Computed values

compound  space group  case  functional  remark  specific surface energy [J/m²]
rhombohedral GaAl4PSb4  R3m, No. 160  (11-20) facet, 8.5 Å film  r²SCAN  doubtful: it includes the strain energy of another functional's geometry  0.59
orthorhombic ZnSiN2  -  (010) facet, 15.8 Å film  PET-MAD-S 1.6 (machine-learned potential)  -  2.15